DFT results

Formula & Case & Functional & Remark & Result \\
\hline
wurtzite ZnS doped with 50% Mg on the cation sites & fully relaxed Zn$_{24}$Mg$_{24}$S$_{48}$ supercell, one special quasi-random structure & LDA & not checked against measurements & static dielectric constant perpendicular to c at fixed strain 7.55; κ$_{33}$ (static, fixed strain) 8.06; ε∞ (E ⊥ c) 5.06; extraordinary component of the high-frequency dielectric tensor, E ∥ c 5.17 \\
(Ca, Hf)-codoped w-Al$_{0.67}$Sc$_{0.33}$N with Ca on 4.17% and Hf on 4.17% of cation sites & fully relaxed Al$_{28}$Sc$_{16}$Hf$_{2}$Ca$_{2}$N$_{48}$ supercell, one special quasi-random structure & r2SCAN & - & static dielectric constant perpendicular to c at fixed strain 9.84; κ$_{33}$ (static, fixed strain) 13.50 \\
(Be, Hf)-codoped w-GaN with Be on 16.7% and Hf on 16.7% of cation sites & fully relaxed Ga$_{32}$Be$_{8}$Hf$_{8}$N$_{48}$ supercell, one special quasi-random structure & HSE06 & not checked against measurements & static dielectric constant perpendicular to c at fixed strain 10.92; κ$_{33}$ (static, fixed strain) 14.41 \\
wurtzite GaN with Ca on 25% of the cation sites and Nb on 12.5% of the cation sites & stress-free, one quasi-random Ga30Ca12Nb6N48 cell & r2SCAN & not checked against measurements & static dielectric constant perpendicular to c at fixed strain 12.57; κ$_{33}$ (static, fixed strain) 16.09 \\